{"compound": "AgAuTa2S4", "space_group": "P-3m1, No. 164", "method": "r2SCAN", "electronic DOS at the Fermi energy [per eV per atom]": 0.12}
{"compound": "PaPu6O12", "space_group": "R-3, No. 148", "method": "r2SCAN+U", "electronic DOS at the Fermi energy [per eV per atom]": 0.63}
{"compound": "Zr2Ni9Ge", "space_group": "P4/mmm, No. 123", "method": "r2SCAN", "electronic DOS at the Fermi energy [per eV per atom]": 0.16}
{"compound": "PdGe2", "space_group": "Fm-3m, No. 225", "method": "r2SCAN", "electronic DOS at the Fermi energy [per eV per atom]": 0.34}
{"compound": "Mg2PdPt", "space_group": "Fm-3m, No. 225", "method": "r2SCAN", "electronic DOS at the Fermi energy [per eV per atom]": 0.33}
{"compound": "Ca2RhO4", "space_group": "Cmmm, No. 65", "method": "r2SCAN", "electronic DOS at the Fermi energy [per eV per atom]": 0.16}
{"compound": "CaMnAl9", "space_group": "P63/mmc, No. 194", "method": "r2SCAN", "electronic DOS at the Fermi energy [per eV per atom]": 0.38}
{"compound": "FePt4", "space_group": "C2, No. 5", "method": "r2SCAN", "electronic DOS at the Fermi energy [per eV per atom]": 0.61}
{"compound": "Mg3Pt7", "space_group": "C2/m, No. 12", "method": "r2SCAN", "electronic DOS at the Fermi energy [per eV per atom]": 0.61}
{"compound": "FePd5Cu2", "space_group": "Fmm2, No. 42", "method": "r2SCAN", "electronic DOS at the Fermi energy [per eV per atom]": 0.55}
{"compound": "Ta5Al3", "space_group": "C2/m, No. 12", "method": "r2SCAN", "electronic DOS at the Fermi energy [per eV per atom]": 0.54}
{"compound": "Hf2ReRh", "space_group": "Fm-3m", "method": "r2SCAN", "electronic DOS at the Fermi energy [per eV per atom]": 0.20}
{"compound": "ordered Sc3GeTe0.5S1.5", "space_group": "C2/m, No. 12", "method": "r2SCAN", "electronic DOS at the Fermi energy [per eV per atom]": 0.30}
{"compound": "Zr3SnB", "space_group": "Cmcm, No. 63", "method": "r2SCAN", "electronic DOS at the Fermi energy [per eV per atom]": 0.52}
{"compound": "MgRh5Al6", "space_group": "Immm", "method": "r2SCAN", "electronic DOS at the Fermi energy [per eV per atom]": 0.30}
{"compound": "ThHg2", "space_group": "P63/mmc, No. 194", "method": "r2SCAN", "electronic DOS at the Fermi energy [per eV per atom]": 0.26}